DFT results

Task: estimate the r²SCAN result for ordered Hg₀.₅Cd₀.₂₅Zn₀.₂₅S (space group I4̄2m, tetragonal).
Answer: principal EFG component Vzz at the S site -2.08 ×10²¹ V/m², quadrupole asymmetry parameter for sulfur 0.61, absolute value of eQV_zz/h at the sulfur nucleus 3.49 MHz and position of the highest-frequency peak in the sulfur NQR spectrum 1.85 MHz

Task: estimate the r²SCAN result for Ca2Ru2CAs2 (space group C2/m).
Answer: principal EFG component Vzz at the Ca site 1.12 ×10²¹ V/m², quadrupole asymmetry parameter for calcium 0.95, absolute value of eQV_zz/h at the calcium nucleus 1.11 MHz, position of the highest-frequency peak in the calcium NQR spectrum 0.214 MHz, principal EFG component Vzz at the Ru site 3.05 ×10²¹ V/m² and quadrupole asymmetry parameter for ruthenium 0.78

Task: estimate the r²SCAN result for LaZr9O20 (space group P1).
Answer: principal EFG component Vzz at the La site -9.44 ×10²¹ V/m², quadrupole asymmetry parameter for lanthanum 0.60, absolute value of eQV_zz/h at the lanthanum nucleus 47.0 MHz and position of the highest-frequency peak in the lanthanum NQR spectrum 9.69 MHz

Q: What does r²SCAN give for Al₅Zn₃La₂ (space group Ibam, orthorhombic)?
A: The principal EFG component Vzz at the La site is 5.31 ×10²¹ V/m², the quadrupole asymmetry parameter for lanthanum is 0.00, the absolute value of eQV_zz/h at the lanthanum nucleus is 26.5 MHz and the position of the highest-frequency peak in the lanthanum NQR spectrum is 5.67 MHz.

Q: What does r²SCAN give for In₄Sc₃Ca (space group R3̄m, rhombohedral)?
A: The principal EFG component Vzz at the Ca site is 0.45 ×10²¹ V/m², the quadrupole asymmetry parameter for calcium is 0.00, the absolute value of eQV_zz/h at the calcium nucleus is 0.444 MHz and the position of the highest-frequency peak in the calcium NQR spectrum is 0.095 MHz.

Task: estimate the r²SCAN result for KCN (space group R3m, rhombohedral).
Answer: principal EFG component Vzz at the N site -9.16 ×10²¹ V/m², quadrupole asymmetry parameter for nitrogen 0.00, absolute value of eQV_zz/h at the nitrogen nucleus 4.53 MHz and position of the highest-frequency peak in the nitrogen NQR spectrum 3.40 MHz

Q: What does r²SCAN give for GaMnCr₂ (space group Imm2, orthorhombic)?
A: The principal EFG component Vzz at the Mn site is -1.11 ×10²¹ V/m², the quadrupole asymmetry parameter for manganese is 0.57, the absolute value of eQV_zz/h at the manganese nucleus is 8.83 MHz, the position of the highest-frequency peak in the manganese NQR spectrum is 2.51 MHz, the principal EFG component Vzz at the Ga site is -1.87 ×10²¹ V/m² and the quadrupole asymmetry parameter for gallium is 0.62.

Task: estimate the r²SCAN result for Hf2NiSn (space group P21/m).
Answer: principal EFG component Vzz at the Ni site -3.00 ×10²¹ V/m², quadrupole asymmetry parameter for nickel 0.02, absolute value of eQV_zz/h at the nickel nucleus 11.7 MHz, position of the highest-frequency peak in the nickel NQR spectrum 5.87 MHz, principal EFG component Vzz at the Sn site 7.98 ×10²¹ V/m² and quadrupole asymmetry parameter for tin 0.43

Q: What does r²SCAN give for RhMgSr (space group Pnma, orthorhombic)?
A: The principal EFG component Vzz at the Sr site is 2.22 ×10²¹ V/m², the quadrupole asymmetry parameter for strontium is 0.03, the absolute value of eQV_zz/h at the strontium nucleus is 16.4 MHz, the position of the highest-frequency peak in the strontium NQR spectrum is 2.73 MHz, the principal EFG component Vzz at the Mg site is -0.27 ×10²¹ V/m² and the quadrupole asymmetry parameter for magnesium is 0.99.

Task: estimate the r²SCAN result for ordered Hf₀.₅Zr₀.₅Sb₀.₅As₀.₅ (space group P6₃mc, hexagonal).
Answer: principal EFG component Vzz at the As site 1.55 ×10²¹ V/m², quadrupole asymmetry parameter for arsenic 0.00, absolute value of eQV_zz/h at the arsenic nucleus 11.7 MHz and position of the highest-frequency peak in the arsenic NQR spectrum 5.83 MHz

Task: estimate the r2SCAN+U result for Cu₂TlO₂ (space group Imma, orthorhombic).
Answer: principal EFG component Vzz at the Tl site 23.8 ×10²¹ V/m², quadrupole asymmetry parameter for thallium 0.71, principal EFG component Vzz at the O site 2.52 ×10²¹ V/m², quadrupole asymmetry parameter for oxygen 0.18, absolute value of eQV_zz/h at the oxygen nucleus 1.56 MHz and position of the highest-frequency peak in the oxygen NQR spectrum 0.464 MHz

Q: What does r²SCAN give for Nb₂ScRb₃O₈ (space group P3̄m1, trigonal)?
A: The principal EFG component Vzz at the Sc site is -0.43 ×10²¹ V/m², the quadrupole asymmetry parameter for scandium is 0.00, the absolute value of eQV_zz/h at the scandium nucleus is 2.31 MHz, the position of the highest-frequency peak in the scandium NQR spectrum is 0.495 MHz, the principal EFG component Vzz at the Nb site is -2.52 ×10²¹ V/m² and the quadrupole asymmetry parameter for niobium is 0.00.

Task: estimate the r2SCAN+U result for Fe₃Cr₂SbP₆O₂₄ (space group P1, triclinic).
Answer: principal EFG component Vzz at the Sb site -4.25 ×10²¹ V/m², quadrupole asymmetry parameter for antimony 0.39, absolute value of eQV_zz/h at the antimony nucleus 55.9 MHz and position of the highest-frequency peak in the antimony NQR spectrum 16.3 MHz

Q: What does r2SCAN+U give for Bi3MoO7 (space group C2)?
A: The principal EFG component Vzz at the Mo site is 6.04 ×10²¹ V/m², the quadrupole asymmetry parameter for molybdenum is 0.99, the absolute value of eQV_zz/h at the molybdenum nucleus is 3.21 MHz and the position of the highest-frequency peak in the molybdenum NQR spectrum is 0.851 MHz.

Task: estimate the r²SCAN result for CoP (space group Pnma).
Answer: principal EFG component Vzz at the Co site 0.63 ×10²¹ V/m², quadrupole asymmetry parameter for cobalt 0.10, absolute value of eQV_zz/h at the cobalt nucleus 6.36 MHz, position of the highest-frequency peak in the cobalt NQR spectrum 1.36 MHz, principal EFG component Vzz at the P site 4.59 ×10²¹ V/m² and quadrupole asymmetry parameter for phosphorus 0.89

Q: What does r²SCAN give for Be₄Cu₃Co (space group P4/mmm, tetragonal)?
A: The principal EFG component Vzz at the Co site is 1.00 ×10²¹ V/m², the quadrupole asymmetry parameter for cobalt is 0.00, the absolute value of eQV_zz/h at the cobalt nucleus is 10.2 MHz and the position of the highest-frequency peak in the cobalt NQR spectrum is 2.18 MHz.